cubic In$_2$O$_3$, Zn$_{In}$-Sn$_{In}$ complex, charge 0, on the In site with 6 O at 2.13 to 2.23 Å and the In site with 6 O at 2.18 Å, atom: Zn with 6 O at 2.05 to 2.41 Å, part of the defect / PBEsol ΔSCF on r2SCAN geometries (remark: such values missed their lab check, which had only other elements) / core-level Zn 2p binding-energy shift (relative to Zn on In's site at charge -1) 0.49 eV